Simulation summary

Formula, Symmetry, Method, Remark, Result, observed
monoclinic Zr(SeO3)2, P2_1/c, r2SCAN, -, DOS effective mass md* of the conduction band 1.7 mₑ; conduction band effective density of states Nc at 300 K 5.4e+19 cm⁻³; energy offset of the second conduction band from the first 0.00 eV; hole effective mass mh* 2.6 mₑ; hole DOS effective mass 3.9 mₑ; effective density of states in the valence band at 300 K 1.9e+20 cm⁻³, -
hexagonal Zr5Pb3S, P6_3/mcm, r2SCAN, -, ⟨q_Bader⟩(Zr) 1.23 e; ⟨q_Bader⟩(Pb) -1.54 e; ⟨q_Bader⟩(S) -1.50 e, -
Sr3NiIn3Ge2, P-62m, r2SCAN, -, minimum Ni–In interatomic distance 2.89 angstrom; minimum In–Ge interatomic distance 2.95 angstrom; minimum Sr–Ni interatomic distance 3.11 angstrom, -
NiVTe4, C2/m, r2SCAN+rVV10, -, electric field gradient Vzz at Ni 1.41 ×10²¹ V/m²; EFG asymmetry parameter η at the Ni site 0.82; magnitude of CQ(Ni) 5.53 MHz; highest pure quadrupole resonance frequency of nickel 3.06 MHz; electric field gradient Vzz at V -4.37 ×10²¹ V/m²; EFG asymmetry parameter η at the V site 0.77, -
monoclinic K3PuO4(OH)2·2H2O, P2_1/c, r2SCAN, -, volume magnetization μ0M 0.054 T, -
triclinic C12H12Cu2N2O10, P-1, r2SCAN+rVV10, -, density 2.35 g/cm3, -
rhombohedral Cs6HgCl8, R-3, r2SCAN+rVV10, -, electron effective mass 4.10 mₑ, -
monoclinic Ca4AuIn, C2/c, r2SCAN, -, bare intraband plasma frequency ħω_p 2.59 eV; lowest principal unscreened plasma frequency 2.34 eV; lowest volume plasmon energy Ep 10.02 eV; plasmonic FOM (−Re ε/Im ε) at 633 nm 1.1; solar absorptance at zero transmittance 34 %; luminous transmittance T_lum for a 10 nm thin film 48 %, -
tetragonal RhAl8, I4/mmm, r2SCAN, elastically unstable, elastic tensor component C11 117 GPa; elastic tensor component C12 131 GPa; elastic tensor component C13 85.8 GPa; elastic tensor component C33 172 GPa; elastic tensor component C44 26.5 GPa; elastic tensor component C66 49.5 GPa, -
alpha-PbCl2-type MnF2, -, r2SCAN+U, -, largest sphere-integrated spin magnetisation 4.32 μ_B; avg. spin splitting (VBM − 1 eV to VBM) 0.009 eV; average spin splitting within 1 eV above the conduction band minimum 0.009 eV; ΔE (lowest non-altermagnetic order minus lowest altermagnetic order) 1.2 meV per magnetic atom, "MnF2 (rutile, P42/mnm): ordered moment 5 μB (for Mn)"
orthorhombic NaLiGeSe3, Cmcm, r2SCAN+rVV10, -, electron effective mass 0.25 mₑ, -
monoclinic Hf5TiC5, C2/m, r2SCAN, -, "ε″ (interband, 3 eV) 11; ε″ (interband, 5 eV) 8.0", -
Y2NiAl4Ge2, I4/mmm, r2SCAN, -, D(EF) 0.33 per eV per atom, -
monoclinic AuBO3, P2_1/c, r2SCAN+rVV10, -, hole effective mass at 3 degrees from the crystallographic c direction 2.8 mₑ; b-axis hole effective mass 3.0 mₑ; effective hole mass along a direction tilted 3° from the normal to the b–c plane 7.3 mₑ, -
LaIrPdSi2, I-4m2, r2SCAN, -, ⟨q_Bader⟩(La) 1.57 e; ⟨q_Bader⟩(Ir) -1.41 e; ⟨q_Bader⟩(Pd) -0.70 e; ⟨q_Bader⟩(Si) 0.27 e, -
Sr3CaZn4, P4/mmm, r2SCAN, -, ε1 at 633 nm -6.4; imaginary relative permittivity (2nk) at 633 nm 11, -